## diamond cubic Si in #227, Ga-Mn pair (Ga_Si–Mn_i)
HSE06 results
pair binding energy (isolated defects minus complex) for (Ga_Si-Mn_i)⁺¹ from Ga_Si⁻¹ + Mn_i⁺²: 1.13 eV
pair binding energy (isolated defects minus complex) for (Ga_Si-Mn_i)⁰ from Ga_Si⁻¹ + Mn_i⁺¹: 0.65 eV

## Be2MgS3 in #9, F atom occupying a S lattice site (FS), Wyckoff 4a (0.35, 0.4, 0.09), at the chemical potential limit that most favors the defect
r²SCAN with HSE06 band edges results
defect formation energy ΔHD,q (q = +1, EF = EV): -1.24 eV
defect formation energy ΔHD,q (q = -1, EF = EV): 6.01 eV

## (011) orthorhombic Cu2GeSe3 surface in #44, terminated by a half layer of Cu, with Se beneath
r2SCAN results
workfunction: 4.82 eV

## CdSiAsP in I212121, C on P's site, in the growth that favours it most
r²SCAN with HSE06 band edges results
defect formation energy ΔHD,q (q = +1, EF = EV): 3.10 eV
defect formation energy ΔHD,q (q = 0, EF = EV): 2.93 eV
defect formation energy ΔHD,q (q = -1, EF = EV): 2.95 eV

## (010) Ba5Mo2O10 surface in #9, terminated by a half layer of Ba4O2, with O beneath
r²SCAN+U results
on-site magnetic moment μ of the outermost Mo atoms: 0.41 μB

## Y2FeAl4Ge2 in I4/mmm, (001) surface, ending in Y over Ge
r2SCAN results
on-site magnetic moment μ of the outermost Fe atoms: 0.74 μB

## Mo2N in P63/mmc, neutral N vacancy, N-rich
r2SCAN results
formation energy of the unrelaxed defect: 3.15 eV
change in net magnetisation: 0.0 μB

## C in Fd-3m, Al on C's site next to As on C's site
HSE06 results
remark: at or just beyond a band edge in HSE06
(0/-2) defect level above the top of the valence band: 5.38 eV
(0/-2) defect level below the bottom of the conduction band: -0.07 eV

## (1-11) Ag2BaGeS3Se surface in #1, SeS-terminated, with BaAg2Ge beneath, from the bulk band edges
r²SCAN+rVV10 results
IP: 4.77 eV

## (101) C4ScTa4 surface in #87, Ta-terminated, with C and Ta beneath
r2SCAN results
E_surf: 3.13 J/m²

## Al3B2Fe4 in #123, neutral missing Fe atom (VFe), Wyckoff 4j, x = 0.32, y = 0.32, z = 0, iron-rich growth
r2SCAN results
E_form: 1.40 eV

## wurtz-stannite Ag2CdGeS4, Ag vacancy (v_Ag) diffusion, ion charge: 1, path: the easiest
r²SCAN on a learned potential's paths results
activation energy for migration: 0.54 eV

## AlCuHg2Te4 in #31, Mg atom occupying a Cu lattice site (MgCu), under the most favorable growth conditions for the defect
r²SCAN+rVV10 with HSE06 band edges results
defect formation enthalpy with the Fermi energy at midgap: 0.30 eV

## Lu2O11Ti4 in #15, Cl atom occupying an O lattice site (ClO), crystallographic site 8f, atomic coordinates (0.22, 0.15, 0.79)
r²SCAN with HSE06 band edges results
remark: further charges may be stable
unpaired-electron count n_unp at a net charge of +1: 0.00
unpaired-electron count n_unp at a net charge of 0: 1

## MgSO4 in Cmcm
r2SCAN results
shortest S–O bond length: 1.46 Å
shortest Mg–O bond length: 2.01 Å

## m-O2Zr, N-Si pair (NO–SiZr)
r2SCAN results
pair binding energy (isolated defects minus complex) for (N_O-Si_Zr)⁺² from N_O⁺² + Si_Zr⁰: 1.71 eV
pair binding energy (isolated defects minus complex) for (N_O-Si_Zr)⁻¹ from N_O⁻¹ + Si_Zr⁰: 0.40 eV